r2SCAN with semicore states run on Ga2O3 with an amorphous structure, Ga atom (bonded to 6 O at 1.92 to 2.18 Å), pristine, quenched model 8 (remark: such values missed their lab check; a learned potential made the glass) finished: nuclear quadrupole coupling constant C_Q of ⁷¹Ga = 23.5 MHz
HSE06 on r2SCAN geometries run on a-GaZnO (Ga:Zn = 1:5), Ga atom (bonded to 4 O; 3.59 Å from the defect) at interstitial H (charge -1; as a hydroxyl; nearest metals Ga at 2.3 Å, Zn at 2.6 Å, Zn at 2.7 Å, Ga at 2.7 Å and Ga at 3.4 Å) (remark: such values missed their lab check; a learned potential made the glass; metals trap two of the electrons, and in HSE06 such forms are almost never as stable as charge +1) finished: nuclear quadrupole coupling constant C_Q of ⁷¹Ga = -18.5 MHz
HSE06 on r2SCAN geometries run on amorphous Ga-Zn oxide (Ga:Zn = 2:1), Ga atom (bonded to 4 O; 2.85 Å from the defect) at interstitial H (charge -1; as a hydroxyl; nearest metals Ga at 2.4 Å, Ga at 2.4 Å, Ga at 2.6 Å, Ga at 2.9 Å and Ga at 3.0 Å) (remark: such values missed their lab check; a learned potential made the glass; metals trap two of the electrons; includes a lasting rearrangement of the glass) finished: nuclear quadrupole coupling constant C_Q of ⁷¹Ga = 18.6 MHz
LAK on r2SCAN geometries run on a-In–Ga–Zn–O with cation ratio In:Ga:Zn = 2:1:1, Ga atom (neighbours O at 1.82, 1.83 and 1.93 Å; H at 1.57 Å; nearest metal In at 3.13 Å; 1.57 Å from the defect) at an O vacancy holding one H (charge -1; as H on metal; the missing O was bonded to 1 In and 2 Ga; nearest metals Ga at 1.9 Å, Ga at 2.0 Å, In at 2.3 Å, In at 3.0 Å and Zn at 3.5 Å) (remark: such values missed their lab check; a learned potential made the glass; it may ionize in a larger cell; metals trap two of the electrons, and in HSE06 such forms are almost never as stable as charge +1) finished: nuclear quadrupole coupling constant C_Q of ⁷¹Ga = 21.6 MHz, quadrupole asymmetry parameter η = 0.23
LAK on r2SCAN geometries run on a-InGaO (In:Ga = 3:1), Ga atom (bonded to 6 O at 1.93 to 2.15 Å), pristine, quenched model 5 (remark: such values missed their lab check; a learned potential made the glass) finished: nuclear quadrupole coupling constant C_Q of ⁷¹Ga = 9.8 MHz
HSE06 on r2SCAN geometries run on amorphous In-Ga-Zn oxide (In:Ga:Zn = 1:1:2), Ga atom (with a share of the trapped electrons; neighbours O at 1.84, 1.98 and 1.98 Å; nearest metal Ga at 2.48 Å; 1.42 Å from the defect) at an O vacancy with one H 2.1 Å away (charge -1; as H on metal; the missing O was bonded to 2 Ga and 1 Zn; the metals nearest to the vacant site are Ga at 1.4 Å, Ga at 1.4 Å, Zn at 2.1 Å, In at 3.1 Å and Zn at 3.1 Å) (remark: such values missed their lab check; a learned potential made the glass; metals trap two of the electrons, and in HSE06 such forms are almost never as stable as charge +1) finished: nuclear quadrupole coupling constant C_Q of ⁷¹Ga = -33.7 MHz, quadrupole asymmetry parameter η = 0.81
r2SCAN with semicore states run on amorphous Ga-Zn oxide (Ga:Zn = 1:2), Ga atom (bonded to 4 O at 1.82 to 1.92 Å) (the higher in coupling of 2 such), defect-free, quenched sample 6 (remark: such values missed their lab check; a learned potential made the glass) finished: nuclear quadrupole coupling constant C_Q of ⁷¹Ga = 16.6 MHz
LAK on r2SCAN geometries run on a-InGaZnO4 obtained at a quenching rate of 3 K ps⁻¹, Ga atom (with a share of the trapped electrons; neighbours O at 1.88, 1.89 and 1.92 Å; nearest metal Ga at 2.60 Å; 1.68 Å from the defect) at an O vacancy with one H 3.7 Å away (charge -1; as H on metal; the missing O was bonded to 1 In, 1 Ga and 2 Zn; the metals nearest to the vacant site are Ga at 1.2 Å, Ga at 1.7 Å, Ga at 2.8 Å, Zn at 3.0 Å and In at 3.3 Å) (remark: such values missed their lab check; a learned potential made the glass; it may ionize in a larger cell; metals trap two of the electrons, and in HSE06 such forms are almost never as stable as charge +1) finished: nuclear quadrupole coupling constant C_Q of ⁷¹Ga = -21.1 MHz, quadrupole asymmetry parameter η = 0.48
r2SCAN run on a-In–Ga–Zn–O with cation ratio In:Ga:Zn = 2:3:1, Ga atom (bonded to 4 O; 3.61 Å from the defect) at an O vacancy holding two H (charge 0; as two H on metals; the missing O was bonded to 1 In and 2 Ga; nearest metals In at 1.9 Å, Ga at 2.0 Å, Ga at 2.5 Å, Ga at 3.2 Å and Ga at 3.6 Å) (remark: such values missed their lab check; a learned potential made the glass; includes a lasting rearrangement of the glass) finished: nuclear quadrupole coupling constant C_Q of ⁷¹Ga = -15.2 MHz, quadrupole asymmetry parameter η = 0.37
LAK on r2SCAN geometries run on amorphous In-Ga oxide (In:Ga = 1:5), Ga atom (bonded to 5 O; to 4 O without the defect; 3.56 Å from the defect) at an O vacancy (charge +2; the missing O was bonded to 1 In and 2 Ga; nearest metals In at 2.3 Å, Ga at 2.5 Å, Ga at 2.9 Å, Ga at 3.1 Å and Ga at 3.3 Å) (remark: such values missed their lab check; a learned potential made the glass; includes a lasting rearrangement of the glass) finished: nuclear quadrupole coupling constant C_Q of ⁷¹Ga = 17.7 MHz
LAK on r2SCAN geometries run on a-GaZnO (Ga:Zn = 5:1), Ga atom (bonded to 4 O; 3.93 Å from the defect) at interstitial H (charge -1; as H on metal; nearest metals Zn at 1.6 Å, Ga at 1.8 Å, Ga at 2.7 Å, Ga at 2.8 Å and Ga at 2.8 Å) (remark: such values missed their lab check; a learned potential made the glass; usually not the lowest form at this charge) finished: nuclear quadrupole coupling constant C_Q of ⁷¹Ga = -22.9 MHz
r2SCAN run on a-In–Ga–Zn–O with cation ratio In:Ga:Zn = 1:2:1, Ga atom (bonded to 5 O; 3.19 Å from the defect) at interstitial H (charge -1; as H on metal; nearest metals Ga at 1.5 Å, Zn at 2.3 Å, Ga at 3.1 Å, Ga at 3.2 Å and Ga at 3.2 Å) (remark: such values missed their lab check; a learned potential made the glass; usually not the lowest form at this charge; the sign means little, as η is near 1) finished: nuclear quadrupole coupling constant C_Q of ⁷¹Ga = -9.8 MHz, quadrupole asymmetry parameter η = 0.91